With r2SCAN+rVV10, we obtain for an F atom (bonded to B, and to Hf of the surface) of intact adsorbed BF3 on hydroxylated monoclinic HfO₂(001) surface (7.6 bridging OH/nm²) (coverage 0.95 × 10¹⁴ cm⁻²) an internuclear distance of the fluorine-boron bond of 1.50 Å, a length of the F-Hf bond to the substrate of 2.23 Å and a height relative to the topmost heavy atom of the surface before adsorption of 1.0 Å.